Calculated properties

| crystal | symmetry | system | theory | remark | result |
|---|---|---|---|---|---|
| hafnon (hafnium silicate) | - | - | PET-OMAD-S (machine-learned potential) | - | bulk modulus B_0 222 GPa |
| CGe3 | P-4m2 | - | GFN1-xTB (tight binding) | - | lowest optical phonon frequency at Γ (imaginary shown as negative) 78.90 1/cm |
| copper metavanadate (CuV2O6) | P-1, #2 | - | PBEsol | - | lowest optical phonon frequency at Γ (imaginary shown as negative) 99.49 1/cm |
| B2NP | R3m, #160 | (0001) plane strained biaxially by +1.5%, remaining dimensions unchanged | HISS | - | theoretical E_g (direct) 2.947 eV; ΔE vs. the undeformed cell 7.141 meV per atom; half-trace of the in-plane stress tensor (compression negative) 8.650 GPa |
| NiSnTe2 | R-3m, #166 | - | MACE-MPA-0 (machine-learned potential) | - | Hill shear modulus 26.76 GPa; Hill-averaged Young's modulus 69.74 GPa; c11 90.45 GPa; c12 28.97 GPa; c13 53.30 GPa; c33 82.29 GPa |
| MgCd2ZnO4 | R3m, #160 | [0001]–[11-20] shear strain: +5.4% | MACE-MPA-0 (machine-learned potential) | - | ΔE vs. the undeformed cell 2.170 meV per atom; shear stress σ_s 0.890 GPa |
| Sc3In3Al2N8 | P2/m, #10 | - | PBEsol | without LO-TO splitting | maximum zone-center phonon frequency (no LO-TO splitting) 655 1/cm |
| InAlN2 | P3m1, #156 | - | PBEsol on HSE06 bands+SOC | - | isotropically averaged electron mobility μ_e at room temperature 970.8 cm²/Vs; electron mobility in the ab plane at room temperature 946.3 cm²/Vs; electron mobility parallel to c at room temperature 1020 cm²/Vs; μ_n (∥ strain plane, avg., 300 K) 983.0 cm²/Vs; μ_e at room temperature (⊥ strained plane) 946.3 cm²/Vs; directionally averaged hole mobility at room temperature 37.08 cm²/Vs |